At the harmonic transition-state theory on optB88-vdW//rev-vdW-DF2 level, Al(CH3)2ClI* + TiI3* -> Ti(CH3)I3* + Al(CH3)ClI* on γ-TiAl(110) with Al termination (remark: the same calculation in rev-vdW-DF2 missed its lab check on barriers; the saddle is only one stage's, and another may be higher; the barrier may be too low, as DFT didn't follow the whole path; DFT didn't follow the whole path) shows a lg(kf/s⁻¹) at 200 °C, site-normalised, unit coverages of 3.1, a lg(kf/s⁻¹) at 300 °C, site-normalised, unit coverages of 4.7, a lg(kf/s⁻¹) at 400 °C, site-normalised, unit coverages of 5.7 and a log10 of the reverse reaction rate per site in s⁻¹ at unit coverages and 300 °C of 3.5.
According to harmonic transition-state theory on rev-vdW-DF2, the elementary step CH3CCH* + * → CH3CC* + H* on Ru(10-11) (remark: this method missed its lab check on barriers) has a decadic logarithm of the forward rate coefficient in s⁻¹ at 200 °C of 9.5, a decadic logarithm of the forward rate coefficient in s⁻¹ at 300 °C of 10.2, a decadic logarithm of the forward rate coefficient in s⁻¹ at 400 °C of 10.6, a log10 of the reverse reaction rate per site in s⁻¹ at unit coverages and 300 °C of 5.7 and a log10 of the reactive sticking probability at 300 °C of 0.0.
At the harmonic transition-state theory on r²SCAN+rVV10//rev-vdW-DF2 level, the reaction Mo(CH2CHCHCH2)2* → Mo(CH2CHCHCH2)(CH2CHCCH2)* + H* on Mo(110) (remark: the same calculation in rev-vdW-DF2 missed its lab check on barriers; the barrier may be far too high, as the path may not begin at the reactant's lowest pose) shows a decadic logarithm of the forward rate coefficient in s⁻¹ at 200 °C of 3.5, a decadic logarithm of the forward rate coefficient in s⁻¹ at 300 °C of 5.2, a decadic logarithm of the forward rate coefficient in s⁻¹ at 400 °C of 6.4 and a log10 of the reverse reaction rate per site in s⁻¹ at unit coverages and 300 °C of 1.1.
At the harmonic transition-state theory on optB88-vdW//rev-vdW-DF2 level, the reaction Al(CH2CHCH2)(N(CH3)2)* → Al(N(CH3)2)* + CH2CHCH2* on Al/Ni-terminated NiAl(110) (remark: the same calculation in rev-vdW-DF2 missed its lab check on barriers) shows a decadic logarithm of the forward rate coefficient in s⁻¹ at 200 °C of 2.5, a decadic logarithm of the forward rate coefficient in s⁻¹ at 300 °C of 4.4, a decadic logarithm of the forward rate coefficient in s⁻¹ at 400 °C of 5.7 and a log10 of the reverse reaction rate per site in s⁻¹ at unit coverages and 300 °C of 9.5.